Compound & Space group & Case & Method & Remark & Result \\
\hline
gaseous Si(OMe)3(OEt) & - & name: ethoxytrimethoxysilane & binary-encounter-Bethe (BEB) theory on Hartree-Fock orbitals with an ωB97M-V threshold & this method missed its lab check & maximum total electron-impact ionization cross section 21.3 Å² \\
amorphous In-Zn oxide (In:Zn = 1:3) & - & O atom (bonded to 1 In and 2 Zn; 1.62 Å from the defect) at interstitial H (charge -1; as a hydroxyl; nearest metals Zn at 2.3 Å, Zn at 2.4 Å, Zn at 2.4 Å, In at 2.7 Å and Zn at 2.8 Å) & DFT-r2SCAN & such values missed their lab check; a learned potential made the glass; it may ionize in a larger cell; metals trap two of the electrons, and in HSE06 such forms are almost never as stable as charge +1; includes a lasting rearrangement of the glass & ¹⁷O quadrupole coupling constant (C_Q) 2.86 MHz; EFG asymmetry parameter η 0.38 \\
Al8SbAs7 & F-43m, no. 216 & Mo_i, an ordered alloy & DD-RSH-CAM & a lower state may be missing; a further charge may be stable; this method missed its lab check & most positive stable charge 2 e; lowest charge state that is stable 0.00 e \\
B-Nb2O5 & C2/c & interstitial K, with the pure elements as reservoirs & DFT-HSE06 & a lower state may be missing; not converged with the cell's size; not checked against measurements & formation energy (charge 0, Fermi level at VBM) 1.74 eV \\